monoclinic TaO2 (space group P21/c)
functional: WC
average DOS within approximately ±0.4 eV of the Fermi level: 0.179 states/eV per atom

monoclinic In2Al3Y3N8 (space group P2/m), constrained to the Y3Sc3In2N8 lattice
functional: HSE
theoretical direct band gap: 2.633 eV

monoclinic SnZrSe2Te2 (space group P2/m)
functional: rev-vdW-DF2
ΔHf: -0.65 eV/atom

triclinic KHCO3 (space group P-1)
functional: GGA-PBEsol
remark: doubtful
reciprocal of the direction-averaged inverse hole effective mass: 3.086 mₑ